DFT results

Formula & Symmetry & System & Functional & Remark & Result & expt. \\
\hline
ordered CoGa$_{0.8}$Al$_{0.2}$ & P4/mmm & (110) facet, 8.0 Å thick film & HSEsol & - & density of states within about 0.2 eV of the Fermi level 0.384 states/eV per atom & - \\
Ta$_5$Cu & C2/m & (110) facet, 12.8 Å thick film & HSE12s & - & density of states within about 0.2 eV of the Fermi level 0.770 states/eV per atom & - \\
HgBiAs & R3m & - & optB86b-vdW & - & density of states within about 0.2 eV of the Fermi level 0.319 states/eV per atom; mean Fermi velocity 7.733 10⁵ m/s & - \\
Ti$_3$Mo$_5$ & C2/m & (010) facet, 9.0 Å thick film & r2SCAN+D3(BJ)-ATM & - & density of states within about 0.2 eV of the Fermi level 1.025 states/eV per atom & - \\
Nb$_2$VSi$_2$ & P4/mbm & - & r2SCAN+SOC & - & density of states within about 0.2 eV of the Fermi level 0.674 states/eV per atom & - \\
U2Co2In & P4/mbm & (100) surface, 3.7 Å film & DFT-PBEsol & - & density of states within about 0.2 eV of the Fermi level 2.170 states/eV per atom & - \\
Hf2ZrIrN & Cmcm & - & DFT-HSE06 & - & density of states within about 0.2 eV of the Fermi level 0.327 states/eV per atom & - \\
TaCrAlC & - & (10-10) film, about 8 Å thick (on the ordered crystal's own axes) & DFT-r2SCAN & - & density of states within about 0.2 eV of the Fermi level 0.563 states/eV per atom; spin polarisation near the Fermi level 9.15 %; largest spin moment on one atom 2.910 μB & - \\
Ta$_2$AuAl & P4mm & (110) facet, 10.1 Å thick film & TASK & - & density of states within about 0.2 eV of the Fermi level 0.483 states/eV per atom & - \\
TaRu2Fe & Fm-3m & (110) surface, 8.6 Å film & DFT-r2SCAN & - & density of states within about 0.2 eV of the Fermi level 0.690 states/eV per atom; spin polarisation near the Fermi level -12.24 %; largest spin moment on one atom 3.391 μB & - \\
Ni$_8$Ga$_2$Sb & - & thin (001)-oriented layer, approximately 11 Å thick, indexed in the ordered unit cell, with Pt on the outermost Ni sites & DFT-r2SCAN & - & density of states within about 0.2 eV of the Fermi level 0.815 states/eV per atom & - \\
Rh$_3$Pd & I4/mmm & - & DFT-r2SCAN & - & density of states within about 0.2 eV of the Fermi level 1.487 states/eV per atom; mean Fermi velocity 3.514 10⁵ m/s & - \\
Pt$_4$NiCu$_4$ & - & thin (001)-oriented layer, film thickness ~7 Å, plane indexed on the ordered lattice & DFT-r2SCAN & - & density of states within about 0.2 eV of the Fermi level 0.970 states/eV per atom & - \\
Ta$_2$Rh & I4/mcm & (101) facet, 11.9 Å thick film & optB88-vdW & - & density of states within about 0.2 eV of the Fermi level 0.976 states/eV per atom & - \\
CoNi & P-3m1 & - & DFT-HSE06 & - & density of states within about 0.2 eV of the Fermi level 0.397 states/eV per atom; spin polarisation near the Fermi level -50.93 %; largest spin moment on one atom 2.014 μB & CoNi (Fm-3m): ordered moment = 1.8 μB (for Co, neutron diffraction) \\
La$_3$Co$_2$Si$_2$N$_3$ & I4/mmm & (100) facet, 7.5 Å thick film & optPBE-vdW & - & density of states within about 0.2 eV of the Fermi level 0.384 states/eV per atom & - \\
Ti$_3$Ir$_2$Pt & - & thin (101)-oriented layer, approximately 11 Å in thickness, {301}-oriented in the parent tetragonal frame, cobalt in place of the outermost iridium & DFT-PBEsol & - & density of states within about 0.2 eV of the Fermi level 0.887 states/eV per atom; spin polarisation near the Fermi level 6.32 %; largest spin moment on one atom 0.533 μB & - \\
Hf$_2$Ge & I4/mcm & (100) facet, 6.5 Å thick film & DFT-r2SCAN & - & density of states within about 0.2 eV of the Fermi level 0.744 states/eV per atom & - \\
YbFe$_2$ & P6$_3$/mmc & (10-10) facet, 4.3 Å thick film & optPBE-vdW & 4f moments left out & density of states within about 0.2 eV of the Fermi level 0.962 states/eV per atom; spin polarisation near the Fermi level -31.73 %; largest spin moment on one atom 2.591 μB & - \\
MnCoPt$_2$Ni$_2$ & P2/m & (110) facet, 13.7 Å thick film & DFT-r2SCAN & - & density of states within about 0.2 eV of the Fermi level 0.610 states/eV per atom; spin polarisation near the Fermi level -40.69 %; largest spin moment on one atom 4.064 μB & - \\
Tb$_2$Pd$_2$In & P4/mbm & (100) facet, 3.8 Å thick film & DFT-PBEsol & - & density of states within about 0.2 eV of the Fermi level 3.628 states/eV per atom; spin polarisation near the Fermi level -82.94 %; largest spin moment on one atom 5.702 μB & - \\
TaWMo & - & thin (100)-oriented layer, thickness ~13 Å, Nb replacing the outermost Mo atoms & DFT-PBEsol & - & density of states within about 0.2 eV of the Fermi level 0.741 states/eV per atom & - \\
SrCuS$_2$ & Cmcm & (001) facet, 6.8 Å thick film & DFT-PBEsol & - & density of states within about 0.2 eV of the Fermi level 0.855 states/eV per atom & - \\
Zr3Fe2Rh & P4/mmm & (101) surface, 12.0 Å film & DFT-r2SCAN & - & density of states within about 0.2 eV of the Fermi level 0.687 states/eV per atom; spin polarisation near the Fermi level 7.96 %; largest spin moment on one atom 2.880 μB & - \\